Simulation summary

crystal, symmetry, functional, m_e* [m₀]
AlN2Sc, C2/m, LAK, 0.58